Computed values

GGA-PBEsol run on Mg₂ZrO₄ (space group C2/m, no. 12) finished: hole mass (harmonic mean over directions) = 0.923 m_e, shear modulus (Hill average) = 59.11 GPa, Young's modulus (Hill average) = 154.8 GPa, Poisson's ratio (Hill average) = 0.309, longitudinal speed of sound in a polycrystal = 7.548 km/s, transverse speed of sound in a polycrystal = 3.966 km/s
r²SCAN run on Mg₂Cd₂TeS₃ (space group Cm, no. 8) (remark: doubtful) finished: hole mass (harmonic mean over directions) = 0.524 m_e